bcc W (110) surface, 13.4 Å thick / MACE-MPA-0 (machine-learned potential) / surface energy: 3.3 J/m2; vs experiment: W (Im-3m): mean surface energy 2.8 J/m² (solid-vapor surface)
ilmenite-type MgSiO3 (0001) surface, 18.3 Å thick / HSE06@PBE / electron affinity: 0.9 eV
MoNb2CN2 (11-20) surface (space group P-6m2, no. 187), 8.9 Å thick / rev-vdW-DF2 / work function: 4.4 eV
MoGeSi (010) surface (space group Cmmm, no. 65), 16.2 Å thick / GGA-PBE / density of states within about 0.2 eV of the Fermi level: 0.325 states/eV per atom
Zn2MgO3 (space group Cm, no. 8) / GGA-PBEsol / formation energy: -1.9 eV/atom
Zr2CSn MAX phase (space group P63/mmc), (11-20) surface, 5.0 Å film / GGA-PBE (remark: doubtful: it includes the strain energy of another functional's geometry) / surface energy: 1.9 J/m2
MoSeTe (space group R3m, no. 160), isolated sheet, 2L / WC (remark: doubtful) / ionization energy: 4.2 eV
Pb3MgO4 (space group P4mm, no. 99) / HSE / computed widest gap near the Fermi level: 2.466 eV / computed gap between filled and empty levels: 2.466 eV
MoTiHf2Si8 (space group P2, no. 3) / SevenNet-0 (machine-learned potential) / volume: 15 Å³/atom
SnPbO2 (space group P4mm, no. 99), isolated sheet, 2L / rev-vdW-DF2 / mean distance to the nearest neighbour: 2.278 Å / height between the outermost atoms: 7.482 Å / mean spacing of the layers: 5.091 Å
Ga2NAs (space group Cm, no. 8), neutral N-site vacancy (V_N) (site 1 of 4), 32-atom supercell, elemental reference states / r²SCAN / formation energy: 2.0 eV
zinc-blende AlAs (110) surface (space group F-43m, no. 216), 8.1 Å thick / GGA-PBE / electron affinity: 4.2 eV; vs experiment: AlAs (F-43m): electron affinity 3.5 eV (300 K)
GaSb, (110) film, about 11 Å thick, with As for the outermost Sb / PBE+D3(BJ) / computed band gap: 0.4 eV
SrLi4N2 (110) surface (space group I41/amd, no. 141), 6.7 Å thick / MACE-MPA-0+D3(BJ) (machine-learned potential) / surface energy: 1.7 J/m2
Cd2ZnSeTe2 (space group Imm2), (010) surface, 6.6 Å film / PBE0@PBE / computed band gap: 2.6 eV
Hf3CN2 (10-10) surface (space group P6322, no. 182), 14.2 Å thick / GGA-PBE / work function: 3.2 eV